Simulation summary

| Crystal | Space group | System | Theory | Remark | Net moment [μB/atom] |
|---|---|---|---|---|---|
| BaCd₂Sb₂ | - | (101̄1) slab, ca. 7 Å thick, in the ordered crystal's own setting, outermost Ba sites occupied by Eu | PBEsol | - | 1.4 |
| SrNiO₂ (001) surface | Cmcm | 7.4 Å thin film | LDA | - | 0.2 |
| CrNbO₄ (100) surface | I4̄m2 | 5.8 Å thin film | HSE06 | - | 0.5 |
| NiAs-type CrSb (112̄0) surface | P6₃/mmc | 8.0 Å thin film | PBE | - | 1.5 |
| RuCoPtNi | P4mm | (110) surface, 3.7 Å film | PBEsol | doubtful | 0.4 |
| HfZrV₂S₈ | - | 2D form | r2SCAN+rVV10 | - | 0.2 |
| MnFeNi | I4mm | - | PBE | not the ground state | 1.3 |
| Mn₃Sn | P6₃/mmc | - | PBEsol | - | 1.3 |
| VO₂(R) | - | (100) face, 9.1 Å thin film | LDA | - | 0.3 |
| KCrSbAsS₇ | P1 | - | PBEsol0 | - | 0.3 |
| L11 NiCu (112̄0) surface | - | 6.2 Å thin film | r2SCAN | - | 0.3 |
| MnFePdSi | F-43m | (110) surface, 4.1 Å film | r2SCAN | - | 1.5 |
| Pd₂Ni₃ | - | (100) slab, roughly 7 Å in thickness, a {211} face of the cubic parent, outermost palladium substituted with indium | PW91 | - | 0.3 |
| PtNi4 | C2/m | - | RPBE | - | 0.6 |
| NaMnSb (100) surface | P4/nmm | 4.3 Å thin film | PBEsol | not the ground state | 1.3 |
| Li2VO3 | Cc | (010) surface, 4.2 Å film | r2SCAN | - | 0.2 |